{"formula": "Pd2In3", "sg": "P-3m1", "xc": "RPBE", "remark": "not checked against measurements", "product ρλ of resistivity and mean free path (constant mean free path, along a) [×10⁻¹⁶ Ω m²]": 13.8, "product ρλ of resistivity and mean free path (constant mean free path, along c) [×10⁻¹⁶ Ω m²]": 20.2, "product ρλ of resistivity and mean free path (constant mean free path, averaged over directions) [×10⁻¹⁶ Ω m²]": 15.5}
{"formula": "BaAl2Si2", "sg": "Pnma", "case": "r2SCAN structure, axes b < a < c", "xc": "HSE", "remark": "its Fermi surface is small, so slight doping could change this greatly", "product ρλ of resistivity and mean free path (constant mean free path, along a) [×10⁻¹⁶ Ω m²]": 360, "product ρλ of resistivity and mean free path (constant mean free path, along b) [×10⁻¹⁶ Ω m²]": 173, "product ρλ of resistivity and mean free path (constant mean free path, along c) [×10⁻¹⁶ Ω m²]": 725, "product ρλ of resistivity and mean free path (constant mean free path, from the conductivity's mean over directions) [×10⁻¹⁶ Ω m²]": 302}
{"formula": "antiperovskite Ni₃CdN", "case": "r2SCAN lattice parameters and atomic positions", "xc": "r²SCAN", "product ρλ of resistivity and mean free path (constant mean free path) [×10⁻¹⁶ Ω m²]": 13.7}
{"formula": "rock-salt ScAs", "sg": "Fm-3m", "case": "r2SCAN structure", "xc": "r2SCAN + SOC", "product ρλ of resistivity and mean free path (constant mean free path) [×10⁻¹⁶ Ω m²]": 52.6}
{"formula": "Zr₅SiSb₃", "sg": "P6₃/mcm", "case": "r2SCAN lattice parameters and atomic positions", "xc": "GGA-PBEsol", "product ρλ of resistivity and mean free path (constant mean free path, along a) [×10⁻¹⁶ Ω m²]": 36.2, "product ρλ of resistivity and mean free path (constant mean free path, along c) [×10⁻¹⁶ Ω m²]": 21.6, "product ρλ of resistivity and mean free path (constant mean free path, from the conductivity's mean over directions) [×10⁻¹⁶ Ω m²]": 29.5}
{"formula": "Nb₃AsTe₃", "sg": "P6₃/m", "case": "r2SCAN lattice parameters and atomic positions", "xc": "GGA-PBEsol", "product ρλ of resistivity and mean free path (constant mean free path, along a) [×10⁻¹⁶ Ω m²]": 71.4, "product ρλ of resistivity and mean free path (constant mean free path, along c) [×10⁻¹⁶ Ω m²]": 29.1, "product ρλ of resistivity and mean free path (constant mean free path, from the conductivity's mean over directions) [×10⁻¹⁶ Ω m²]": 48.1}
{"formula": "HfGeTe", "sg": "P4/nmm", "case": "r2SCAN lattice parameters and atomic positions", "xc": "LAK", "product ρλ of resistivity and mean free path (constant mean free path, along a) [×10⁻¹⁶ Ω m²]": 20.9, "product ρλ of resistivity and mean free path (constant mean free path, along c) [×10⁻¹⁶ Ω m²]": 260, "product ρλ of resistivity and mean free path (constant mean free path, from the conductivity's mean over directions) [×10⁻¹⁶ Ω m²]": 30.1}
{"formula": "Pt2CuIn", "sg": "P4/mmm", "xc": "r²SCAN", "remark": "not checked against measurements", "product ρλ of resistivity and mean free path (constant mean free path, along a) [×10⁻¹⁶ Ω m²]": 18.3, "product ρλ of resistivity and mean free path (constant mean free path, along c) [×10⁻¹⁶ Ω m²]": 11.4, "product ρλ of resistivity and mean free path (constant mean free path, averaged over directions) [×10⁻¹⁶ Ω m²]": 15.2}
{"formula": "Li₂Pd", "sg": "P6/mmm", "xc": "r²SCAN", "remark": "not checked against measurements; the phonons aren't converged; the lattice has imaginary phonons at 295 K in one or more functionals", "product ρλ of resistivity and mean free path (constant mean free path, along a) [×10⁻¹⁶ Ω m²]": 20.3, "product ρλ of resistivity and mean free path (constant mean free path, along c) [×10⁻¹⁶ Ω m²]": 7.33, "product ρλ of resistivity and mean free path (constant mean free path, averaged over directions) [×10⁻¹⁶ Ω m²]": 12.8}
{"formula": "Lu₃Cu₄Si₄", "sg": "Immm", "case": "relaxed using the r2SCAN functional, a the shortest axis and c the longest", "xc": "HSE", "product ρλ of resistivity and mean free path (constant mean free path, along a) [×10⁻¹⁶ Ω m²]": 19.9, "product ρλ of resistivity and mean free path (constant mean free path, along b) [×10⁻¹⁶ Ω m²]": 30.3, "product ρλ of resistivity and mean free path (constant mean free path, along c) [×10⁻¹⁶ Ω m²]": 45.7, "product ρλ of resistivity and mean free path (constant mean free path, from the conductivity's mean over directions) [×10⁻¹⁶ Ω m²]": 28.5}
{"formula": "L21 Ni₂ZrSn", "case": "r2SCAN lattice parameters and atomic positions", "xc": "GGA-PBEsol", "product ρλ of resistivity and mean free path (constant mean free path) [×10⁻¹⁶ Ω m²]": 13.5}
{"formula": "TiIr", "sg": "P4/mmm", "case": "r2SCAN lattice parameters and atomic positions", "xc": "GGA-PBEsol", "remark": "the lattice has imaginary phonons at 295 K in one or more functionals", "product ρλ of resistivity and mean free path (constant mean free path, along a) [×10⁻¹⁶ Ω m²]": 7.33, "product ρλ of resistivity and mean free path (constant mean free path, along c) [×10⁻¹⁶ Ω m²]": 5.13, "product ρλ of resistivity and mean free path (constant mean free path, from the conductivity's mean over directions) [×10⁻¹⁶ Ω m²]": 6.41}